Calculated properties

Task: estimate the r2SCAN+rVV10 result for polar orthorhombic ZrO2 (space group 29) with cation-site Ba at 3.12% and compensating O vacancies on 1.56% of the O sublattice (in-plane lattice fixed to the polar phase's (111) plane at 0% biaxial strain, most stable orientation of this phase, one Zr31BaO63 special quasirandom structure).
Answer: average Bader charge of Ba 1.53 e, average Bader charge of Zr 2.68 e and average Bader charge of O -1.34 e

Task: estimate the r2SCAN+rVV10 result for tetragonal (P42/nmc) HfO2 with Ba on 3.12% of the cation sites and compensating vacancies on 1.56% of the O sites (clamped to the polar phase's (001) plane at -2% biaxial strain, in its own lowest orientation, one quasi-random Hf31BaO63 cell) (remark: the tetragonal cell is distorted, and is tetragonal only on average).
Answer: average Bader charge of Ba 1.54 e, average Bader charge of Hf 2.73 e and average Bader charge of O -1.37 e